{"formula": "RbMg6BF16", "sg": "P-1, triclinic", "xc": "r2SCAN meta-GGA", "elongation of the Wulff polyhedron": 1.01, "ECS flatness": 4.02, "dominant facet family's share of the equilibrium crystal shape (ECS) area [%]": 68, "Wulff-averaged surface energy [J/m2]": 0.31, "formation energy of a 5 nm nanoparticle [eV/atom]": -3.612, "Wadell sphericity of the Wulff polyhedron": 0.65}
{"formula": "Bi2W10Ti4KRb", "sg": "P4mm, tetragonal", "xc": "r²SCAN+rVV10", "heat of formation [eV/atom]": -0.1}
{"formula": "HfLu4Ge3O14", "sg": "R-3m, rhombohedral", "xc": "r2SCAN meta-GGA", "mean atomic volume [Å³/atom]": 11}
{"formula": "Nb3O7", "sg": "P21/m", "xc": "r²SCAN+rVV10", "maximum magnetic moment on an individual atom [μB]": 0.16, "magnetization [T]": 0.00, "abs((N_↑ − N_↓)/(N_↑ + N_↓)) at E_F [%]": 0.00, "energy gain of the FM state over the most stable alternative spin configuration [meV per magnetic atom]": -4}
{"formula": "BeAs2O6", "sg": "C2, monoclinic", "xc": "HSE06 hybrid DFT", "theoretical bandgap energy [eV]": 5.3}
{"formula": "1T-HfTe2", "sg": "P-3m1", "xc": "r²SCAN+D4", "bulk modulus [GPa]": 24}
{"formula": "V2PaSi2C", "sg": "P4/mmm, tetragonal", "xc": "r2SCAN meta-GGA", "bulk modulus [GPa]": 197}
{"formula": "Zr2Y2LuCsN6", "sg": "P-3m1, trigonal", "xc": "DFT (PBEsol)", "bulk modulus [GPa]": 149}
{"formula": "Zn2PI", "sg": "I-42d", "xc": "the study of doping limits (r²SCAN, against HSE06's band edges)", "p-type pinning level E_pin − E_VBM [eV]": 0.54, "n-type Fermi-level limit below E_C [eV]": 0.92, "lower of the two doping limits, each measured into the gap from its band edge [eV]": 0.54}
{"formula": "(001)-oriented TiSiSe surface", "sg": "P4/nmm, tetragonal", "xc": "r2SCAN meta-GGA", "remark": "on (001), next to Se and Ti", "E_a(H2(g) dissociative adsorption, r2SCAN) [eV]": 1.92, "E_TS(H2 dissociation, r²SCAN) [eV]": 1.92, "r2SCAN dissociative adsorption energy of H2 (adjacent fragments) [eV]": 1.57}
{"formula": "Ba2GeSi3", "sg": "Pnma, orthorhombic", "xc": "r2SCAN meta-GGA", "modulus of rigidity (G) [GPa]": 20, "Young modulus [GPa]": 51}
{"formula": "(20-1)-oriented LuLa4ON4 surface", "sg": "C2/m, monoclinic", "xc": "r²SCAN+rVV10", "E_surf [J/m2]": 1.2}